[optB88-vdW//rev-vdW-DF2] reaction SiH2SiH2* → 2 SiH2* on Si-terminated Mo3Si(110) precovered with 5.9 O per nm², supercell area of 1.35 nm² (remark: not checked against measurements; an adsorbate has partly split; the layer rearranges into a higher form than its reference, and a lower one may exist): ΔE_rxn (species adsorbed separately) = -0.12 eV
[hybrid DFT (HSE06)] Cu on Ga's site near the interface of amorphous Al2O3 on amorphous InGa3Zn2O8, 0.4 Å into the amorphous InGa3Zn2O8 from interface 1, at a site bonded to 4 O (remark: one site in one model; its depth differs with its charge): net spin polarization N↑ − N↓ in charge state +2 = 2 μ_B, shortest bond length of the Cu atom, to O, charge state +2 = 1.917 Å, IAO charge of the Cu atom, charge state +2 = 1.29 e, largest local magnetic moment by Hirshfeld analysis, on Cu, charge state +2 = 0.72 μ_B
[HSE06 ΔSCF] amorphous HfO2 on an amorphous InGaZn4O7 substrate, Ga atom (bonded to 3 O at 1.86 to 1.89 Å and 1 N at 1.93 Å; bonded to the added N; 0.4 Å into the amorphous InGaZn4O7 from the interface) at an O vacancy with added N (charge +1; 0.2 Å into the amorphous HfO2 from the interface) in a stack (remark: atoms' shifts narrowly missed their lab check; one small model of the interface): Ga 2p CLS vs. the same atom with the defect absent = -0.02 eV
[DFT (LDA)] perovskite-type BaTiO3 in which sodium replaces 2 of the barium atoms and tantalum replaces 2 of the titanium atoms in 8 formula units, single special quasi-random structure, zero-stress relaxed, space group Cm (No. 8), pseudocubic axes with a ≤ b ≤ c, monodomain, 0 K, constant-strain conditions (remark: the same calculation in r2SCAN+rVV10 missed its lab check; the cell is polar, so this may be a frozen ferroelectric's response): static relative permittivity ε_r (lowest principal value) = 43.4, second-largest eigenvalue of the total (electronic + ionic) dielectric tensor = 80.0, static relative permittivity ε_r (maximum principal value) = 133
[optB86b-vdW] ZnBr2 (CdI2 type) on ZrS2 as a parallel bilayer in the eclipsed AbC AbC stacking, sites labeled bottom to top, uppercase for anions and lowercase for cations, strained to the same lattice parameter (remark: not checked against measurements): VBM relative to the vacuum level above = -6.524 eV, E_CBM − E_vac (top side) = -5.326 eV
[HSE06 on r2SCAN geometries] amorphous Ga-Zn oxide (Ga:Zn = 2:1), O atom (neighbours Ga at 1.84 Å (which has 4 O), Ga at 1.89 Å (3 O), Zn at 2.05 Å (4 O); 2.44 Å from the defect) at an O vacancy (charge 0; the missing O was bonded to 2 Ga and 1 Zn; nearest metals Ga at 1.4 Å, Ga at 1.7 Å, Zn at 2.1 Å, Ga at 3.5 Å and Ga at 3.8 Å) (remark: such values missed their lab check; a learned potential made the glass): ¹⁷O C_Q = -6.02 MHz, EFG asymmetry parameter η = 0.63
[rev-vdW-DF2] Ir(MeCp)(cod) adsorbed on Ir(211) precovered with 5.5 H per nm², 1.82 nm² cell, cod: 1,5-cyclooctadiene (remark: an adsorbate's ring lies on the surface, and has nearly left its metal): net Bader charge of the adsorbate = 0.19 e, ΔΦ_ads = -1.17 eV, highest harmonic vibrational frequency of the adsorbate = 3081 cm-1
[r2SCAN ΔSCF on r2SCAN+rVV10 geometries] hydroxylated m-HfO2(-111) termination (per nm²: 2.3 terminal OH, 2.3 μ-OH, 2.3 H2O), Ti atom (in C9H21O3Ti; bonded to 3 O, and to 3 O of the surface) of the adsorbed product of the step O-H* + Ti(OiPr)4 → O-Ti(OiPr)3* + iPrOH, adsorption density 0.76 nm⁻² (remark: not checked against measurements; the product may have lower forms; less sure for a transition metal in a compound): core-level Ti 2p3/2 binding-energy shift (relative to Ti bonded to 4 O in gaseous Ti(OiPr)4) = 0.02 eV, initial-state part of the Ti 2p3/2 shift (relative to Ti bonded to 4 O in gaseous Ti(OiPr)4) = 1.23 eV, final-state (screening) part of the Ti 2p3/2 shift (relative to Ti bonded to 4 O in gaseous Ti(OiPr)4) = -1.21 eV
[r2SCAN with a full core hole] glassy In2O3, O atom (neighbours In at 2.09 Å (which has 4 O), In at 2.22 Å (6 O), In at 2.24 Å (6 O), In at 2.45 Å (6 O)), defect-free, melt-quenched sample 7, broadened by 1 eV, energy scale aligned to the experimental peak of ZnO (remark: not checked against measurements; a learned potential made the glass): O K-edge σ_abs at peak 1 of 2 = 1.18 Mb, oxygen K-edge photoabsorption cross section at peak 2 of 2 = 0.58 Mb
[r2SCAN+rVV10] SiH3(NiPr2) adsorbed on bare β-Si3N4(0001), coverage 0.67 per nm², intact (remark: the surface is metastable, as it has a lower form; at best metastable, as a reacted form is lower in r2SCAN+rVV10): surface deformation energy = 0.22 eV, molecular deformation energy on adsorption = 0.44 eV, interaction energy of adsorbate and substrate frozen in their adsorbed geometries = -2.45 eV, nonlocal vdW term of the adsorption energy = -0.58 eV
[r2SCAN on r2SCAN+rVV10 geometries] clean MgO(100), O atom (bonded to C and Al, and to Mg of the surface) of intact adsorbed AlMe2(OiPr), adsorption density 0.71 nm⁻²: atoms-in-molecules (AIM) charge on O in the ground state = -1.42 e, Bader charge of O with the core hole (hole charge included) = -0.81 e, increase in the adsorbate's Bader electron population with the core hole (an overestimate of the charge transfer) = 0.11
[hybrid DFT (HSE06)] F on O's site in a stack of amorphous HfO2 and amorphous SiO2 between TiN(001) electrodes with 1.7 more O per nm², 9.0 Å from the electrode's outer plane at interface 2 (with the amorphous SiO2) and 1.8 Å from the boundary between the oxides, in the amorphous SiO2, at a site bonded to 2 Si, 8.6×10¹³ per cm² (remark: one site in one model; includes a wider rearrangement of the stack; a lone defect's would differ; not checked against measurements): E^f at E_F of the metal electrode, vs. F2 and O2 molecules = 1.40 eV
[HSE06-D3(BJ)//r2SCAN+rVV10] Si(100)-(2×1), with one H on each dimer atom, etch step F2(g) → F (on a further Si and a further Si) + F (on the site's neighbour Si), with the surface's Si-Si parted (the first reaction of F2 near the Si-Si back bond of (*Si)2(*SiH)SiH; biaxially strained by -2%), 1.14 nm² cell (remark: its k-points omit Γ, so the gap may be too wide): calculated initial thin-slab band gap including surface states = 2.11 eV, highest occupied level of the slab relative to the vacuum level before reaction = -5.29 eV, slab LUMO energy vs. vacuum before the reaction step = -3.18 eV, calculated electronic band gap of the product-adsorbed thin slab, with surface states included = 1.64 eV
[optB88-vdW//rev-vdW-DF2] N2H4/Rh(111) precovered with hfac at a density of 1.3 nm⁻², 1.57 nm² cell, hfac: hexafluoroacetylacetonate (remark: the same calculation in rev-vdW-DF2 missed its lab check on clean surfaces; the clean surface's cell may differ in width): change in adsorbate binding energy from the clean surface (positive = weakened, negative = strengthened) = -0.64 eV
[LDA on r2SCAN+rVV10 geometries] freestanding (001)-oriented film of GeO2 in the α-PbO2 structure (Pbcn, 6 cation layers thick), 2×1 slab supercell, top and bottom each binding 5 H2O per 46 Å² cell, (hkl) in the 4.3 × 5.3 × 4.8 Å setting (remark: not checked against measurements): energy with respect to bulk rutile (P42/mnm) and gas-phase H2O at 0 K = -240.5 meV per cation, total energy of the uncleaved crystal relative to that of bulk rutile (space group P42/mnm) = 91.3 meV per cation
[r2SCAN molecular dynamics] bare (110) face of W, one impact of a neutral 75 eV Ar atom, normal incidence, aimed 0.1 Å from the center of the widest gap in the top layer, impact parameters 1.57 and 1.73 Å to two top-layer W atoms, slab temperature 0 K, depth measured from the topmost host atom (negative above it) (remark: one trajectory, not a mean): projectile kinetic energy at 0.7 fs = 75.02 eV, projectile kinetic energy at 4.1 fs = 74.92 eV, projectile kinetic energy at 7.5 fs = 74.48 eV, projectile kinetic energy at 11 fs = 73.06 eV, projectile kinetic energy at 14.4 fs = 69.20 eV, projectile kinetic energy at 18.1 fs = 57.59 eV
[r2SCAN-D4/SMD//B3LYP-D4] breaking of the In-N bond in a cluster model of InN, InF2(H2O)-NHIn(OH)2(H2O), by HF with H3O⁺ participation in the aqueous phase, 3 additional explicit water molecules, 1 M preassociated etchant, incoming ligand binds to the metal first (remark: this method missed its lab check; includes the metal's uptake of water; the metal may hold too few waters; forms with a further bridge, which can be much lower, were left out): Gibbs free energy of the reactant complex relative to the separated reactants at 25 °C = -125.2 kJ/mol, ΔG of TS1 for In-F bond formation at 25 °C with respect to the separate reactants = -101.9 kJ/mol, free energy at 25 °C of the intermediate with the bond unbroken and a new non-aqua ligand on the metal centre, relative to the isolated reactants = -139.6 kJ/mol, Gibbs free energy of TS2 (In–N bond cleavage with 2 H transfers) relative to the separated reactants at 25 °C = -61.7 kJ/mol, ΔG of the product complex vs. separated reactants (25 °C) = -158.5 kJ/mol
[HSE06 on r2SCAN geometries] a-In-Ga-O (cation ratio In:Ga = 2:1), In atom (bonded to 7 O; to 6 O without the defect; 2.63 Å from the defect) at interstitial H (charge -1; as a hydroxyl; nearest metals In at 2.6 Å, In at 2.6 Å, Ga at 2.8 Å, Ga at 2.9 Å and In at 2.9 Å) (remark: such values missed their lab check, which had only other elements; a learned potential made the glass; it may ionize in a larger cell; metals trap two of the electrons, and in HSE06 such forms are almost never as stable as charge +1; includes a lasting rearrangement of the glass; the sign means little, as η is near 1): C_Q (e²qQ/h) of ¹¹⁵In = 160 MHz
[DFT (r2SCAN)] Sn substituting for Al at the Σ3 (112)[1-10] symmetric tilt grain boundary in RhAl with the CsCl structure, solute at the most compressed Al site of the GB, 1 atom per 0.87 nm² (remark: not checked against measurements): energy change on moving the solute from a substitutional site in bulk RhAl to the segregation site = -0.32 eV
[optB88-vdW//rev-vdW-DF2] the reaction Si2Cl6* → 2 SiCl3* on Si-terminated NbSi2(10-12) precovered with 13.7 F per nm², 1.53 nm² cell (remark: the same calculation in rev-vdW-DF2 missed its lab check on clean surfaces' barriers; the barrier may be too high, as the path starts above the reactants' lowest state; the surface itself rearranges; the layer rearranges into a higher form than its reference, and a lower one may exist; may include a further rebuilding of the surface; no saddle, and the path may rise further): E_max(proposed path) − E(gas-phase reactant) = 2.51 eV
[rev-vdW-DF2] surface reaction CH3CHCH2NCH3* → CH3CHCHNCH3* + H* over θ-CuAl2(101) (Al/Cu termination): d_TS(C-H), breaking bond = 1.60 Å, imaginary frequency of the transition state (magnitude, rigid slab) = 794 cm-1, net Bader charge of the adsorbate at the transition state = -1.33 e, zero-point energy correction to the forward activation energy = -0.19 eV
[HSE06 on r2SCAN geometries] a-InGaZnO (In:Ga:Zn = 1:2:1), O atom (bonded to 3 In and 1 Zn; 3.72 Å from the defect) at an O vacancy holding one H (charge -1; as H on metal; the missing O was bonded to 1 In and 2 Zn; nearest metals Zn at 1.7 Å, Zn at 1.9 Å, In at 2.3 Å, Ga at 3.3 Å and Ga at 3.7 Å) (remark: such values missed their lab check; a learned potential made the glass; metals trap two of the electrons, and in HSE06 such forms are almost never as stable as charge +1): ¹⁷O C_Q = -2.27 MHz
[transition-state theory on rev-vdW-DF2//r2SCAN+rVV10] (11-20) face of 4H-SiC terminated by hydrogen, reaction SiH2Cl2(g) + H* → SiH2Cl* + HCl(g) (exchange with a surface group; the molecule's Si atom gives one of its own H atoms to the leaving group, and takes the surface's) at a surface Si atom, cell area 1.07 nm² (remark: not checked against measurements; a lower path may exist): log_10 r for barrier crossing from the gas phase (r in s⁻¹ per unoccupied site, p = 1 Torr, T = 1100 °C) = -4.7, log_10 r for barrier crossing from the gas phase (r in s⁻¹ per unoccupied site, p = 1 Torr, T = 1350 °C) = -3.4, log_10 r for barrier crossing from the gas phase (r in s⁻¹ per unoccupied site, p = 1 Torr, T = 1600 °C) = -2.4
[HSE06 ΔSCF on r2SCAN+rVV10 geometries] unpassivated diamond (100) 2×1 with symmetric dimers, C atom (in C2H5O; bonded to 2 H, O and C) of reacted EtOH (split into C2H5O (on C) and H (on C)), adsorption density 0.99 nm⁻² (remark: not checked against measurements; other products may be lower): ΔE_B(C 1s) relative to gas-phase ethanol (C bonded to 2 H, O and C) = -0.71 eV
[PBEsol ΔSCF on r2SCAN+rVV10 geometries] bare InP(110), C atom (in C2H5Zn; bonded to 3 H and C) of the adsorbed product of the step ZnEt2 → ZnEt* + Et*, coverage 0.68 per nm² (remark: its lab check passed, but had no case like this; the product may have lower forms): E_B(C 1s) (adsorbate-free surface E_vac = 0, calibrated to one experimental line) = 289.62 eV
[rev-vdW-DF2] Mo((CH3)3CN)2(N(CH3)2)2 adsorbed on Mo(110) precovered with 5.7 CH3 per nm², supercell area of 1.75 nm² (remark: this method missed its lab check on clean surfaces): E_ads (negative if bound) = -0.83 eV
[ωB97M(2) with measured sublimation enthalpies and rev-vdW-DF2's formation energy of the solid] reaction Sc(Me-amd)Cp2(g) + Al(N(CH3)2)3(g) → ScAl(s) + 15/2 C2H2(g) + 5 HCN(g) + 17/2 H2(g), Me-amd: N,N'-dimethylacetamidinate (remark: the same calculation in ωB97M-V missed its lab check): change in enthalpy on reaction, ΔH, at 298 K = 27.51 eV
[DFT (r2SCAN)] amorphous In-Zn oxide (In:Zn = 5:1), O atom (bonded to 3 In; 3.33 Å from the defect) at interstitial H (charge -1; as H on metal; nearest metals In at 1.8 Å, In at 1.9 Å, Zn at 2.2 Å, Zn at 3.5 Å and In at 3.5 Å) (remark: not checked against measurements; a learned potential made the glass; usually not the lowest form at this charge; without the cell's charged background, about 0.2 eV higher per unit of positive charge; with the core hole its sign may differ): initial-state O 1s binding energy relative to the average for oxygen in the defect-free film = -0.12 eV, O 1s binding energy shift in the initial-state approximation, relative to the same atom without the defect = -0.03 eV
[optB88-vdW//rev-vdW-DF2] Si3H8* → SiH3SiHSiH3* + H* on Co/Si-terminated CoSi(100) with 1.9 (EtCp) per nm² already adsorbed, supercell area of 1.56 nm² (remark: the same calculation in rev-vdW-DF2 missed its lab check on clean surfaces' barriers; it may split as it lands; the barrier may be too high, as the path starts above the reactants' lowest state): barrier height from the adsorbed reactant to the transition state = 0.56 eV
[r2SCAN+rVV10] amorphous InGaZnO4 with 6.9 OH per nm², band of the O-H stretch of OH bonded to Ga and In (one mode per cell) at the reacting site before the step O-H* + ZnEt2 → O-ZnEt* + C2H6, 1.2 nm² cell (remark: not checked against measurements; one small patch, and a learned potential made the glass): infrared intensity I_⊥ (per cell, field perpendicular to the surface plane) = 30 km/mol
[PBEsol ΔSCF on HSE06 geometries] amorphous SiO2 on an amorphous InGaZnO4 substrate, Zn atom (bonded to 4 O at 1.92 to 2.08 Å; 4.5 Å from the defect's centre; 1.4 Å into the amorphous SiO2 from the interface) at an O vacancy with added N (charge +5; 2.1 Å into the amorphous InGaZnO4 from the interface) in a stack (remark: atoms' shifts narrowly missed their lab check; one small model of the interface; includes a wider rearrangement of the stack; an unsure alignment; atoms move off their sites; the passivant doesn't stay bonded at the defect): Zn 2p CLS vs. the same atom with the defect absent = 1.71 eV, initial-state Zn 2p binding energy shift relative to the same atom in the defect-free structure = 1.62 eV, contribution of final-state screening to the zinc 2p XPS shift compared with the same atom without the defect = 0.09 eV
[DD-PBE0 + transition-state theory with r2SCAN prefactors] O_i in a-In-Ga-Zn-O (In:Ga:Zn = 1:3:6), mean across sites (remark: a learned potential made the glass; not checked against measurements; it may sooner change its charge at most sites; a lower hop is often missed): log10 k_hop, O-O bond passing to a different O pair via the lowest barrier, k in s⁻¹, q = 0, 100 °C = -7.6, log10 k_hop, O-O bond passing to a different O pair via the lowest barrier, k in s⁻¹, q = 0, 250 °C = -1.7, log10 k_hop, O-O bond passing to a different O pair via the lowest barrier, k in s⁻¹, q = 0, 400 °C = 1.5